GeSiN2O [Cc, No. 9] | HSE06@PBE | calculated minimum direct energy gap: 5.419 eV
PtNi6CuAl8 [Pmmm, No. 47], uniaxial strain ε = -1% along [001] | DFT (PBE) | electronic density of states near the Fermi level (within about 0.4 eV): 0.351 states/eV per atom